We ran r2SCAN+rVV10 on the reaction O-H* + ZnCl2 → O-ZnCl* + HCl (first ligand exchange) on hydroxylated monoclinic HfO2(-111), with 2.3 terminal OH and 2.3 bridging OH per nm² (1.31 nm² cell) and found that its TS bond length of the new H-Cl bond is 1.30 Å, its TS bond length of the new Zn-O bond is 1.81 Å, its TS bond length of the scissile O-H bond is 2.47 Å, its TS bond length of the scissile Zn-Cl bond is 2.95 Å and its transition-state ν<sub>imag</sub> (lower bound) is 279 cm-1.

When the reaction In-O-H* + ZrCl4 → In-O-ZrCl3* + HCl (next cycle's ligand exchange; following O-H* + InMe3 → O-InMe2* + CH4 and then O-InMe2* + H2O → O-InMe(OH)* + CH4 and then O-InMe(OH)* + H2O → O-In(OH)2* + CH4; the grafted In is bonded to one O and one OH of the surface) on (101) face of α-cristobalite (SiO<sub>2</sub>) bearing 4.9 single silanols (≡Si–OH) per square nanometre (1.63 nm² supercell) is calculated with r2SCAN+rVV10 (remark: the starting surface has a lower form), the TS bond length of the new H-Cl bond is 1.30 Å, the TS bond length of the new Zr-O bond is 1.96 Å, the TS bond length of the scissile O-H bond is 1.98 Å and the TS bond length of the scissile Zr-Cl bond is 2.92 Å.

We ran r2SCAN+rVV10 on the reaction H2(g) + Cl* → H* + HCl(g) (exchange with a surface group; the molecule's H atom bonds to the surface group's Cl atom, and the rest of the molecule stays on the surface) at a surface Al atom on otherwise clean AlAs(110) surface (adjacent As-H group, surface supercell of 1.36 nm²) (remark: the saddle covers only part of the step) and found that its transition-state interatomic distance of the H–Cl bond made in the reaction is 3.07 Å, its d(H–H) at the TS (bond cleaved) is 0.75 Å, its d(Al–Cl) at the TS (bond cleaved) is 2.64 Å and its lower bound on the magnitude of the imaginary frequency at the transition state is 75 cm-1.

We ran r2SCAN+rVV10 on the reaction O-InCl2* + H2O → O-InCl(OH)* + HCl (co-reactant's ligand exchange; following O-H* + InCl3 → O-InCl2* + HCl; the grafted In is bonded to one O and two OH of the surface) on hydroxylated β-Ga2O3(010), with 5.8 terminal OH and 5.8 bridging OH per nm² (1.37 nm² cell) and found that its transition-state interatomic distance of the H–Cl bond made in the reaction is 1.39 Å, its transition-state interatomic distance of the In–O bond made in the reaction is 2.25 Å, its d(O–H) at the TS (bond cleaved) is 1.47 Å, its d(Ga–Cl) at the TS (bond cleaved) is 4.04 Å, its d(In–Cl) at the TS (bond cleaved) is 3.07 Å and its lower bound on the magnitude of the imaginary frequency at the transition state is 78 cm-1.